Compound, Space group, Theory, Result
LuAsSe, Pnma, r2SCAN, Lu 5d orbital occupancy per atom 2.0; Lu 4f orbital occupancy per atom 14; occupied Lu 4f band center relative to the Fermi level -5.00 eV; As 4s orbital occupancy per atom 1.6; occupied As 4s band center relative to the Fermi level -10.91 eV; As 4p orbital occupancy per atom 3.4
La₂Rh₃ZnGa₄, P4̄m2, r2SCAN, average volume per atom 19.1 Å³/atom